Simulation summary

Q: What does r²SCAN + SOC give for Th2N2S in P-3m1?
A: The S (undoped, 900 K) is -93 uV/K.

Q: What does HSE06 + SOC give for CuAuGa2S4 in I-4?
A: The S (undoped, 900 K) is -664 uV/K.

Q: What does r²SCAN + SOC give for SrSb2 in P21/m (remark: The undoped crystal's own electrons and holes change the coefficient by 10 μV/K or more up to 10¹⁹ per cm³ at 300 K, up to 10²⁰ at 600 K and up to 10²⁰ at 900 K, and the second set's often at heavier doping and lower temperature too. Those values, of which some even have their sign reversed, hang on the gap, and on giving electrons and holes the same relaxation time. r2SCAN usually makes a gap too narrow. HSE06 gives these bands a gap of 0.07 eV)?
A: The S (undoped, 300 K) is -8 uV/K, the S (undoped, 600 K) is -38 uV/K and the S (undoped, 900 K) is -51 uV/K.

Task: estimate the HSE06 + SOC result for MgCd4Te5 in I-4m2.
Answer: S (undoped, 900 K) -607 uV/K

Q: What does r²SCAN + SOC give for Cu2GaAlS4 in I-42m?
A: The S (undoped, 900 K) is -479 uV/K.

Q: What does r²SCAN + SOC give for ZnIn2Te2S2 in P1?
A: The Seebeck coefficient along the maximum-conductivity direction at zero doping and T = 900 K is -198 uV/K, the Seebeck coefficient S of the undoped material at 900 K along the axis of second-highest conductivity is -605 uV/K and the undoped Seebeck coefficient along the third-best conducting direction at 900 K is -665 uV/K.

Task: estimate the HSE06 + SOC result for W3Te2Se4 in P-6m2.
Answer: S (undoped, 600 K) -282 uV/K and S (undoped, 900 K) -268 uV/K

Task: estimate the r²SCAN + SOC result for arsenopyrite-type rhodium diantimonide (remark: The undoped crystal's own electrons and holes change the coefficient by 10 μV/K or more up to 10¹⁹ per cm³ at 300 K, up to 10²⁰ at 600 K and up to 10²⁰ at 900 K, and the second set's often at heavier doping and lower temperature too. Those values, of which some even have their sign reversed, hang on the gap, and on giving electrons and holes the same relaxation time. HSE06 gives these bands a gap of 0.14 eV).
Answer: Seebeck coefficient along the maximum-conductivity direction at zero doping and T = 300 K -2 uV/K, Seebeck coefficient along the maximum-conductivity direction at zero doping and T = 600 K -10 uV/K, Seebeck coefficient along the maximum-conductivity direction at zero doping and T = 900 K -37 uV/K, Seebeck coefficient S of the undoped material at 300 K along the axis of second-highest conductivity 62 uV/K, Seebeck coefficient S of the undoped material at 600 K along the axis of second-highest conductivity -59 uV/K and Seebeck coefficient S of the undoped material at 900 K along the axis of second-highest conductivity -19 uV/K